We ran DFT-r2SCAN on Sc3Co2Ge3 (010) (space group Cmcm) (terminated by 2 Sc, with 2 Ge beneath) and found that its Co magnetic moment (topmost sites, within atomic spheres) is 1.19 μ_B. When Co9Si4B2 (110) (space group I-42m) (terminated by a half-occupied layer of CoSi2, with 2 Co beneath) is calculated with DFT-r2SCAN, the Co magnetic moment (topmost sites, within atomic spheres) is 1.08 μ_B. We ran r2SCAN+U+rVV10 on brucite-type nickelous hydroxide (01-13) (terminated by 0.5 H (out of NiH2), with a half-occupied layer of O, Ni0.5H0.5 (out of NiH2), a half-occupied layer of O, a half-occupied layer of O, Ni0.5H1.5 (out of NiH2), a half-occupied layer of O, O, NiH1.5 (out of NiH2) and O beneath) and found that its Ni magnetic moment (topmost sites, within atomic spheres) is 1.68 μ_B. When Ca2MnVO6 (12-1) (space group P21/m) (terminated by 2 O, with O beneath) is calculated with r2SCAN+U, the Mn magnetic moment (topmost sites, within atomic spheres) is 3.08 μ_B.